DFT results

* BaMgCu2Si2 (P-3m1): optB88-vdW ΔHf -0.29 eV atom⁻¹
* Ga4NPAs2 (Amm2), neutral As-on-Ga antisite (next to 2 As and 2 P), 32-atom cell: LDA calculated highest occupied to lowest unoccupied eigenvalue gap 0.177 eV